Calculated properties

free-standing graphene sheet with one Ne atom on it and a V_6 pore (one missing hexagon) whose 6 edge atoms are replaced by N, at the saddle point for passage through the sheet; r2SCAN+rVV10; d_⊥ from the sheet midplane: 0.00 Å; distance to the defect center projected onto the sheet plane: 0.00 Å; QTAIM charge of Ne: -0.03 e; nearest-neighbour Ne(guest)–N(sheet) separation: 2.84 Å; enlargement of the opening, measured as the mean in-plane movement of the guest's nearest neighbours away from it: 0.00 Å; maximum displacement d_max of any atom in the sheet: 0.01 Å
one Sb atom on suspended single-layer 1H-MoS2 containing one Mo vacancy, in the ground-state configuration; r2SCAN+rVV10; normal distance to the central plane of the 2D layer: 0.00 Å; QTAIM charge of Sb: 1.54 e; Sb magnetic moment (Hirshfeld): 0.03 μ_B; total magnetic moment: 1 μ_B; d_min(Sb–S): 2.49 Å
one Sb atom on free-standing pristine monolayer 1T-PtS2, where it lands; r2SCAN+rVV10 (remark: this method missed its lab check); normal distance to the central plane of the 2D layer: 2.43 Å
one Al atom on unsupported 1H-MoS2 monolayer at 2% biaxial tensile strain with a closest pair of S vacancies split between the two faces, in the ground-state configuration; r2SCAN+rVV10; normal distance to the central plane of the 2D layer: 1.56 Å; QTAIM charge of Al: 1.24 e; Al magnetic moment (Hirshfeld): 0.09 μ_B; total magnetic moment: 1 μ_B; d_min(Al–Mo): 2.46 Å
single Sn adatom on suspended graphene with a 555-777 divacancy (3 pentagons, 3 heptagons), TS for passing through the sheet; r2SCAN+rVV10; normal distance to the central plane of the 2D layer: 0.03 Å; QTAIM charge of Sn: 1.67 e; Sn magnetic moment (Hirshfeld): 0.00 μ_B; total magnetic moment: 0 μ_B; d_min(Sn–C): 2.01 Å; deformation energy of the sheet: 10.26 eV
one W adatom on unsupported graphene with a four-atom hole (a C and its three first neighbours) whose 6 dangling bonds are each passivated by one H, where the atom settles on the sheet; r2SCAN+rVV10 (remark: this method missed its lab check); normal distance to the central plane of the 2D layer: 1.34 Å
one Hf atom on free-standing pristine monolayer 1H-MoS2, at its deepest site; r2SCAN+rVV10 (remark: a lower state that displaces an atom of the sheet isn't counted); normal distance to the central plane of the 2D layer: 2.52 Å; QTAIM charge of Hf: 1.58 e; Hf magnetic moment (Hirshfeld): 0.50 μ_B; total magnetic moment: 2 μ_B; d_min(Hf–S): 2.29 Å; d_min(Hf–Mo): 2.70 Å
single Li atom on freestanding 1H-MoS2 monolayer with an S divacancy formed by removing the top and bottom S atoms of one column, where the atom settles on the sheet; r2SCAN+rVV10 (remark: this method missed its lab check); normal distance to the central plane of the 2D layer: 2.54 Å
one Pt atom on free-standing monolayer 1H-MoTe2 with one Mo vacancy, where it lands; r2SCAN+rVV10 (remark: this method missed its lab check); normal distance to the central plane of the 2D layer: 0.00 Å
one Mo atom on free-standing monolayer 1H-NbS2 with two S vacancies, one in each face and as close as they can be, where it lands; rev-vdW-DF2 (remark: the same calculation in r2SCAN+rVV10 missed its lab check); normal distance to the central plane of the 2D layer: 1.52 Å
one Bi atom on a free-standing graphene membrane from which one C atom has been removed, where the atom settles on the sheet; r2SCAN+rVV10 (remark: this method missed its lab check); normal distance to the central plane of the 2D layer: 1.75 Å
single Zr atom on free-standing graphene with a 3-atom vacancy cluster (trivacancy), where the atom settles on the sheet; r2SCAN+rVV10 (remark: this method missed its lab check); normal distance to the central plane of the 2D layer: 0.32 Å